Calculated properties

Q: What does HSE06 give for Ba2MnO3 [P-3m1] (at 8 GPa)?
A: The magnetization M is 0.8 μB/atom.

Task: estimate the rMS-RPBEl result for IrCo3Ni4Ge4 [P3m1, #156].
Answer: magnetization M 0.3 μB/atom

Q: What does HSE12s give for OsTe2Br12 [C2/m, #12]?
A: The magnetization M is 0.1 μB/atom.

Q: What does r2SCAN give for CaFeSb2O6 [R3, #146]?
A: The magnetization M is 0.4 μB/atom.